Crystal  Symmetry  Case  Method  Remark  Result
ordered Hf$_{0.5}$Ti$_{0.5}$S$_{2}$  P3m1  vanadium atom occupying a Ti lattice site, substituted fraction x = 1/4  rev-vdW-DF2  -  computed occupied-unoccupied gap 0.000 eV
In$_{2}$AlSb$_{3}$  P3m1  Cd atom occupying an Al lattice site (Cd$_{Al}$), substituted fraction x = 1/4  LDA  -  computed occupied-unoccupied gap 0.000 eV
MgGe2O5  Pc  P substituting for O (site 2 of 10), 1 in 20  HSE06@PBE  -  computed occupied-unoccupied gap 1.666 eV; total magnetic moment per cell 1 μ_B; highest spin magnetic moment among all atomic sites 0.287 μ_B
Sr$_{3}$Mg$_{5}$AlSb$_{6}$  P31m  mid pair  HSE06  -  computed occupied-unoccupied gap 0.000 eV; highest spin magnetic moment among all atomic sites 0.000 μ_B
MoCr$_{2}$Ge$_{6}$  C222  -  BLYP  -  computed occupied-unoccupied gap 0.000 eV
galena (PbS)  Fm-3m  neutral S vacancy, 32-atom cell  BLYP  -  computed occupied-unoccupied gap 0.000 eV
tetradymite-type Sb2SeTe2  R-3m  Ti substituting for Sb, 12.5% Ti  r²SCAN+rVV10  -  computed occupied-unoccupied gap 0.073 eV
SrB$_{6}$  Pm$\bar{3}$m  -  r2SCAN  -  computed occupied-unoccupied gap 0.000 eV
Cd3SSeTe  Imm2, no. 44  Te_S^{0}, 30-atom host supercell  PBE  -  computed occupied-unoccupied gap 0.515 eV
R8 Si  R-3  As substituting for Si (site 2 of 2), 1 in 32  GFN1-xTB (tight binding)  -  computed occupied-unoccupied gap 0.000 eV
In2Ga2SSe3  P3m1  Pb substituting for Ga (next to 1 In and 3 Se), under +1% of biaxial strain in the (0001) plane (on the ordered crystal's own axes), 1 in 8  LDA  doubtful: the moment doesn't fit the electron count, so bands are partly filled on this k-mesh  computed occupied-unoccupied gap 0.000 eV
AlBNAs  Cm  Sn atom occupying an As lattice site (Sn$_{As}$), (10$\bar{1}$0) biaxial strain ε$_{∥}$ = -1.5% (ordered-cell indexing), 11.1% Sn  PBEsol  -  computed occupied-unoccupied gap 0.000 eV
4H-Ge  P6$_{3}$/mmc  substitutional Ga (Ga$_{Ge}$) (site 2 of 2), 12.5% Ga-doped  PBE+D3(BJ)  -  computed occupied-unoccupied gap 0.000 eV
CuPt-ordered In$_{0.5}$Ga$_{0.5}$Sb  -  Pb atom occupying an In lattice site (Pb$_{In}$), substituted fraction x = 1/7  PBEsol  -  computed occupied-unoccupied gap 0.000 eV
TaNbO$_{5}$  P2/m  As atom occupying an O lattice site (As$_{O}$) (site 5 of 6), 10% As-doped  HSE06  -  computed occupied-unoccupied gap 0.000 eV
MoSeS  P$\bar{3}$m1  N atom occupying a S lattice site (N$_{S}$) (site 2 of 2), substituted fraction x = 1/12  r²SCAN0  doubtful: the moment doesn't fit the electron count, so bands are partly filled on this k-mesh  computed occupied-unoccupied gap 0.000 eV; total magnetic moment per cell 0.778 μ_B; highest spin magnetic moment among all atomic sites 0.171 μ_B
GeSSe  P3m1  As substituting for Se, 1 in 9  LDA  -  computed occupied-unoccupied gap 0.000 eV
Sn$_{3}$SSe$_{3}$Te$_{2}$  -  As atom occupying a Se lattice site (As$_{Se}$) (site 3 of 3) in a sheet, 16.7% As-doped  WC  -  computed occupied-unoccupied gap 0.000 eV
Mg5CdO6  C2/m  neutral Mg vacancy (site 2 of 3), 24-atom cell  PBE0  doubtful: the step to a band edge, which was taken from another method's bands, may not hold here  computed occupied-unoccupied gap 0.000 eV
ordered Sn$_{0.2}$Si$_{0.8}$  Cm  -  PBEsol  -  computed occupied-unoccupied gap 0.000 eV
In$_{3}$AsSb$_{2}$  Cm  at a (001) biaxial strain of +2.25%  PBEsol  doubtful: the k-points may have missed a band edge, or a crossing of bands  computed occupied-unoccupied gap 0.065 eV
ordered Ba$_{0.75}$Sr$_{0.25}$Si$_{2}$  R32  -  PBE+D3(BJ)  -  computed occupied-unoccupied gap 0.027 eV
ordered MoS$_{0.75}$Te$_{1.25}$  Cm  neutral Te vacancy defect (Vac$_{Te}$) (site 3 of 5), 24-atom simulation cell  rVV10  -  computed occupied-unoccupied gap 0.000 eV
InTe  P6$_{3}$/mmc  P atom occupying a Te lattice site (P$_{Te}$), substituted fraction x = 1/16  PBEsol+D3  -  computed occupied-unoccupied gap 0.000 eV
ordered GaAs$_{0.5}$Sb$_{0.5}$  P3m1  Ge atom occupying a Sb lattice site (Ge$_{Sb}$), substituted fraction x = 1/9  optB86b-vdW  -  computed occupied-unoccupied gap 0.000 eV
PbCdSeTe  R3m  Sb atom occupying a Te lattice site (Sb$_{Te}$), substituted fraction x = 1/7  PBEsol  -  computed occupied-unoccupied gap 0.000 eV
B$_{4}$AlNSb$_{4}$  Cm  neutral antisite Al on the B sublattice (Al$_{B}$) (site 3 of 4), 30-atom simulation cell  r2SCAN  -  computed occupied-unoccupied gap 0.000 eV
ordered Mg$_{0.2}$Hg$_{0.8}$Te  F222  Al atom occupying a Hg lattice site (Al$_{Hg}$) (site 1 of 2), substituted fraction x = 1/12  LDA  -  computed occupied-unoccupied gap 0.000 eV
TiZrS$_{3}$Se  P3m1  vanadium atom occupying a Zr lattice site, substituted fraction x = 1/4  HSE06  doubtful: the moment doesn't fit the electron count, so bands are partly filled on this k-mesh  computed occupied-unoccupied gap 0.000 eV; total magnetic moment per cell 2 μ_B; highest spin magnetic moment among all atomic sites 1.560 μ_B
GeSi$_{2}$O$_{6}$  C2  N atom occupying an O lattice site (N$_{O}$) (site 2 of 3), 4.17% N-doped  HSE06@PBE  -  computed occupied-unoccupied gap 3.106 eV; total magnetic moment per cell 1 μ_B; highest spin magnetic moment among all atomic sites 0.295 μ_B
WMo$_{3}$Se$_{2}$Te$_{6}$  P3m1  Sb atom occupying a Te lattice site (Sb$_{Te}$) (site 4 of 6), substituted fraction x = 1/18  LDA  -  computed occupied-unoccupied gap 0.000 eV
ordered Ga$_{0.25}$Al$_{0.75}$Sb  R3m  Pb atom occupying a Ga lattice site (Pb$_{Ga}$), substituted fraction x = 1/4  LDA  -  computed occupied-unoccupied gap 0.000 eV